Formula & Space group & System & Functional & Remark & Result & experiment \\
\hline
PbO & No. 31 & - & DFT-PBE & - & hole eff. mass (directional harmonic avg.) 2.092 mₑ & - \\
BiV$_{3}$Sb & No. 166 & - & MS2 & - & calculated E$_{gap}$ 0.00 eV & - \\
4H-SiC & - & biaxially strained by -1.5% in the (0001) plane & DFT (r2SCAN) & - & calculated E$_{g}$^dir 3.729 eV & unstrained SiC (cubic, F-43m): smallest direct gap = 6.0 eV (300 K) \\
Ir$_{3}$Cr & No. 221 & - & DFT-PBE & - & length of lattice vector a 3.815 Å; density 18.79 g/cm3; mean nearest-neighbour distance 2.698 Å & a = 3.801 Å (α', ordered Cu3Au type) \\
ordered Si$_{0.5}$Ge$_{0.5}$ & No. 119 & - & DFT-PBE & - & length of lattice vector a 3.961 Å; lattice parameter c 27.97 Å; density 3.811 g/cm3; mean nearest-neighbour distance 2.412 Å; minimum Si–neighbor distance d$_{min}$ 2.386 Å & - \\
Ca$_{2}$KCsP$_{2}$ & No. 47 & - & PET-MAD-S 1.6 (machine-learned potential) & without LO-TO splitting & highest Γ-point phonon frequency 283 cm-1 & - \\
CoFe$_{2}$Ni & No. 187 & - & MEAM (force field) & - & elastic constant C$_{44}$ 59.45 GPa; Poisson's ratio ν$_{H}$ in the Hill approximation 0.339; polycrystalline longitudinal sound velocity 5.873 km/s; transverse acoustic velocity v$_{T}$ in polycrystalline form 2.902 km/s; Debye temperature Θ$_{D}$ from the average sound velocity 430.6 K & - \\
Si$_{6}$GeC$_{5}$ & No. 157 & ε_[11-20] = +1.5%, uniaxial & PET-MAD-S 1.6+D3(BJ) (machine-learned potential) & - & total energy per atom referenced to zero strain 3.007 meV per atom; stress along the uniaxial loading direction (positive for tension) 5.486 GPa & - \\
Co$_{17}$PrSm & No. 160 & - & DFT-PBE & - & volume 12.9 Å^3/atom & - \\
InSb3Se3Te3 & - & sheet & HSE06@PBE & - & calculated E$_{gap}$ 0.85 eV & - \\
Si$_{3}$N$_{4}$ & No. 176 & at 15 GPa, starting from the P63/m structure & DFT (r2SCAN) & - & length of lattice vector a 7.465 Å; lattice parameter c 2.858 Å; density 3.378 g/cm3; mean nearest-neighbour distance 1.702 Å; minimum Si–neighbor distance d$_{min}$ 1.700 Å & Si3N4 (β, P63/m) at ambient pressure: a = 7.59, c = 2.92 Å (powder, X-ray and electron diffraction), density = 3.1 g/cm³ (ceramic, hot-pressed) \\
Os$_{2}$Si$_{3}$ & No. 116 & - & DFT-PBEsol & - & hole eff. mass (directional harmonic avg.) 0.297 mₑ & - \\
ordered Ta$_{0.25}$Nb$_{0.75}$P & No. 65 & - & r²SCAN+rVV10 & - & DOS near E$_{F}$ (about ±0.2 eV) 0.700 states/eV per atom & - \\
NiCo$_{6}$Ru & No. 6 & ε_[001] = -1.5%, uniaxial & DFT-PBEsol & - & volume 10.7 Å^3/atom & - \\
TaWMo$_{2}$P$_{4}$ & Pmm2, no. 25 & - & LDA+SOC & - & DOS near E$_{F}$ (about ±0.2 eV) 0.387 states/eV per atom & - \\
δ′-NbN & P63/mmc & started as P63/mmc & DFT-PBE & - & formation energy -1.11 eV per atom & NbN (hexagonal): formation enthalpy = -56.8 kcal/mol \\